{"formula": "trigonal O18Ra6SnTi3Zr2", "sg": "P-3m1", "case": "start: r²SCAN, carriers: holes", "xc": "G₀W₀@r²SCAN", "assured density-of-states mass of the holes by G0W0 [mₑ]": 1.53, "complexity factor of the holes by G0W0": 1.8, "assured complexity factor of the holes by G0W0": 1.8}